* polar orthorhombic (Pca21) Hf0.25Zr0.75O2 with Ge on 3.12% of the cation sites, stress-free, one quasi-random Zr24Hf7GeO64 cell: r2SCAN+rVV10 mean polar displacement of the anions from their fluorite sites 0.265 Å